Calculated properties

1. two-atom system of uncharged Mg and Pd in free space, b = 0 trajectory on the lowest electronic state found, as a function of relative translational energy: scalar-relativistic CCSD(T) (remark: not checked against measurements; less sure, as one determinant describes the pair poorly) classical turning point at 1000 eV 0.510 Å
2. an isolated pair of neutral Cu and Rb atoms, lowest electronic state found, head-on collision, by centre-of-mass energy: scalar-relativistic r2SCAN (remark: not checked against measurements) classical turning point at 1 eV 1.925 Å, classical turning point at 3 eV 1.768 Å, classical turning point at 10 eV 1.530 Å, classical turning point at 30 eV 1.290 Å, classical turning point at 100 eV 1.024 Å, classical turning point at 300 eV 0.805 Å
3. two-atom system of uncharged O and Y in free space, b = 0 trajectory on the lowest electronic state found, as a function of relative translational energy: scalar-relativistic LDA (remark: not checked against measurements) classical turning point at 1 eV 1.284 Å, classical turning point at 3 eV 1.252 Å, classical turning point at 10 eV 1.167 Å, classical turning point at 30 eV 1.029 Å, classical turning point at 100 eV 0.835 Å, classical turning point at 300 eV 0.641 Å
4. an isolated pair of neutral Sr and Cd atoms, lowest electronic state found, head-on collision, by centre-of-mass energy: scalar-relativistic ωB97M-V (remark: not checked against measurements) classical turning point at 1 eV 2.759 Å, classical turning point at 3 eV 2.357 Å, classical turning point at 10 eV 1.874 Å, classical turning point at 30 eV 1.512 Å, classical turning point at 100 eV 1.182 Å, classical turning point at 300 eV 0.926 Å
5. an isolated pair of neutral Lu and Hf atoms, lowest electronic state found, head-on collision, by centre-of-mass energy: scalar-relativistic PBE0 (remark: not checked against measurements; lacks spin-orbit coupling, which matters here) classical turning point at 1 eV 2.057 Å, classical turning point at 3 eV 1.918 Å, classical turning point at 10 eV 1.694 Å, classical turning point at 30 eV 1.458 Å, classical turning point at 100 eV 1.193 Å
6. an isolated pair of neutral N and Sb atoms, lowest electronic state found, head-on collision, by centre-of-mass energy: scalar-relativistic PBE0 (remark: not checked against measurements) classical turning point at 1000 eV 0.4524 Å, classical turning point at 3000 eV 0.2889 Å
7. two-atom system of uncharged Li and Te in free space, b = 0 trajectory on the lowest electronic state found, as a function of relative translational energy: scalar-relativistic ωB97M-V (remark: not checked against measurements) classical turning point at 1000 eV 0.337 Å, classical turning point at 3000 eV 0.2042 Å
8. two-atom system of uncharged N and Bi in free space, b = 0 trajectory on the lowest electronic state found, as a function of relative translational energy: scalar-relativistic LDA (remark: not checked against measurements) classical turning point at 1000 eV 0.4907 Å, classical turning point at 3000 eV 0.327 Å
9. an isolated pair of neutral Kr and Cs atoms, lowest electronic state found, head-on collision, by centre-of-mass energy: scalar-relativistic MP2 (remark: not checked against measurements) classical turning point at 1 eV 2.789 Å, classical turning point at 3 eV 2.446 Å, classical turning point at 10 eV 2.052 Å, classical turning point at 30 eV 1.679 Å, classical turning point at 100 eV 1.286 Å, classical turning point at 300 eV 0.968 Å
10. an isolated pair of neutral Sb and W atoms, lowest electronic state found, head-on collision, by centre-of-mass energy: scalar-relativistic Hartree-Fock (remark: not checked against measurements; lacks spin-orbit coupling, which matters here) classical turning point at 1 eV 2.246 Å, classical turning point at 3 eV 2.099 Å, classical turning point at 10 eV 1.850 Å, classical turning point at 30 eV 1.582 Å, classical turning point at 100 eV 1.271 Å
11. two-atom system of uncharged Ni and Br in free space, b = 0 trajectory on the lowest electronic state found, as a function of relative translational energy: scalar-relativistic CCSD(T) (remark: not checked against measurements) classical turning point at 1 eV 1.651 Å, classical turning point at 3 eV 1.582 Å, classical turning point at 10 eV 1.436 Å, classical turning point at 30 eV 1.240 Å, classical turning point at 100 eV 0.998 Å, classical turning point at 300 eV 0.795 Å
12. an isolated pair of neutral Ge and Re atoms, lowest electronic state found, head-on collision, by centre-of-mass energy: scalar-relativistic MP2 (remark: not checked against measurements; lacks spin-orbit coupling, which matters here) classical turning point at 1 eV 1.826 Å, classical turning point at 3 eV 1.741 Å, classical turning point at 100 eV 1.125 Å
13. an isolated pair of neutral Co and Ag atoms, lowest electronic state found, head-on collision, by centre-of-mass energy: scalar-relativistic CCSD(T) (remark: not checked against measurements; less sure, as one determinant describes the pair poorly) classical turning point at 30 eV 1.337 Å, classical turning point at 100 eV 1.064 Å
14. two-atom system of uncharged P and Fe in free space, b = 0 trajectory on the lowest electronic state found, as a function of relative translational energy: scalar-relativistic Hartree-Fock (remark: not checked against measurements) classical turning point at 1000 eV 0.461 Å, classical turning point at 3000 eV 0.3048 Å
15. two-atom system of uncharged O and Ga in free space, b = 0 trajectory on the lowest electronic state found, as a function of relative translational energy: scalar-relativistic Hartree-Fock (remark: not checked against measurements) classical turning point at 1000 eV 0.394 Å, classical turning point at 3000 eV 0.2505 Å
16. two-atom system of uncharged Ge and La in free space, b = 0 trajectory on the lowest electronic state found, as a function of relative translational energy: scalar-relativistic PBE0 (remark: not checked against measurements) classical turning point at 1000 eV 0.666 Å, classical turning point at 3000 eV 0.4715 Å
17. two-atom system of uncharged Sc and Cu in free space, b = 0 trajectory on the lowest electronic state found, as a function of relative translational energy: scalar-relativistic LDA (remark: not checked against measurements) classical turning point at 1000 eV 0.513 Å, classical turning point at 3000 eV 0.3483 Å
18. an isolated pair of neutral Be and Mo atoms, lowest electronic state found, head-on collision, by centre-of-mass energy: scalar-relativistic CCSD(T) (remark: not checked against measurements) classical turning point at 1000 eV 0.3529 Å, classical turning point at 3000 eV 0.211 Å
19. two-atom system of uncharged Mo and Pd in free space, b = 0 trajectory on the lowest electronic state found, as a function of relative translational energy: scalar-relativistic MP2 (remark: not checked against measurements) classical turning point at 10 eV 1.576 Å, classical turning point at 30 eV 1.376 Å, classical turning point at 100 eV 1.135 Å, classical turning point at 300 eV 0.914 Å, classical turning point at 1000 eV 0.688 Å, classical turning point at 3000 eV 0.4879 Å
20. two-atom system of uncharged Ne and Si in free space, b = 0 trajectory on the lowest electronic state found, as a function of relative translational energy: scalar-relativistic PBE0 (remark: not checked against measurements) classical turning point at 1 eV 1.844 Å, classical turning point at 3 eV 1.536 Å, classical turning point at 10 eV 1.235 Å, classical turning point at 30 eV 1.001 Å, classical turning point at 100 eV 0.772 Å, classical turning point at 300 eV 0.557 Å
21. an isolated pair of neutral S and Sr atoms, lowest electronic state found, head-on collision, by centre-of-mass energy: scalar-relativistic LDA (remark: not checked against measurements) classical turning point at 1000 eV 0.528 Å, classical turning point at 3000 eV 0.3531 Å
22. two-atom system of uncharged Cl and Ta in free space, b = 0 trajectory on the lowest electronic state found, as a function of relative translational energy: scalar-relativistic ωB97M-V (remark: not checked against measurements; lacks spin-orbit coupling, which matters here) classical turning point at 1 eV 1.718 Å, classical turning point at 3 eV 1.660 Å, classical turning point at 10 eV 1.525 Å, classical turning point at 30 eV 1.327 Å, classical turning point at 100 eV 1.063 Å
23. two-atom system of uncharged In and Sn in free space, b = 0 trajectory on the lowest electronic state found, as a function of relative translational energy: scalar-relativistic MP2 (remark: not checked against measurements; less sure, as one determinant describes the pair poorly) classical turning point at 300 eV 0.988 Å
24. an isolated pair of neutral Fe and Ga atoms, lowest electronic state found, head-on collision, by centre-of-mass energy: scalar-relativistic PBE0 (remark: not checked against measurements) classical turning point at 1000 eV 0.535 Å, classical turning point at 3000 eV 0.3807 Å
25. an isolated pair of neutral O and Rh atoms, lowest electronic state found, head-on collision, by centre-of-mass energy: scalar-relativistic CCSD(T) (remark: not checked against measurements) classical turning point at 1000 eV 0.4464 Å
26. two-atom system of uncharged Sb and Ba in free space, b = 0 trajectory on the lowest electronic state found, as a function of relative translational energy: scalar-relativistic r2SCAN (remark: not checked against measurements) classical turning point at 1 eV 2.281 Å, classical turning point at 3 eV 2.161 Å, classical turning point at 10 eV 1.932 Å, classical turning point at 30 eV 1.652 Å, classical turning point at 100 eV 1.313 Å, classical turning point at 300 eV 1.020 Å
27. isolated system of two neutral osmium atoms, b = 0 trajectory on the lowest electronic state found, as a function of relative translational energy: scalar-relativistic Hartree-Fock (remark: not checked against measurements) classical turning point at 300 eV 0.996 Å, classical turning point at 1000 eV 0.768 Å, classical turning point at 3000 eV 0.583 Å
28. an isolated pair of neutral Al and Y atoms, lowest electronic state found, head-on collision, by centre-of-mass energy: scalar-relativistic MP2 (remark: not checked against measurements) classical turning point at 1000 eV 0.507 Å, classical turning point at 3000 eV 0.3319 Å
29. two-atom system of uncharged N and As in free space, b = 0 trajectory on the lowest electronic state found, as a function of relative translational energy: scalar-relativistic r2SCAN (remark: not checked against measurements) classical turning point at 1 eV 1.278 Å, classical turning point at 3 eV 1.240 Å, classical turning point at 10 eV 1.149 Å, classical turning point at 30 eV 1.010 Å, classical turning point at 100 eV 0.799 Å, classical turning point at 300 eV 0.580 Å
30. an isolated pair of neutral Ar and Y atoms, lowest electronic state found, head-on collision, by centre-of-mass energy: scalar-relativistic CCSD(T) (remark: not checked against measurements) classical turning point at 1000 eV 0.547 Å, classical turning point at 3000 eV 0.374 Å
31. two-atom system of uncharged Sc and Ag in free space, b = 0 trajectory on the lowest electronic state found, as a function of relative translational energy: scalar-relativistic CCSD(T) (remark: not checked against measurements) classical turning point at 1000 eV 0.596 Å, classical turning point at 3000 eV 0.4081 Å
32. two-atom system of uncharged Hf and Bi in free space, b = 0 trajectory on the lowest electronic state found, as a function of relative translational energy: scalar-relativistic LDA (remark: not checked against measurements; lacks spin-orbit coupling, which matters here) classical turning point at 1 eV 2.021 Å, classical turning point at 3 eV 1.952 Å, classical turning point at 10 eV 1.798 Å, classical turning point at 30 eV 1.574 Å, classical turning point at 100 eV 1.288 Å